According to PBEsol, MoTaCO (P3m1) (on the lattice of TaMoCN) has a bulk resistivity at room temperature of 66.0 μΩ-cm.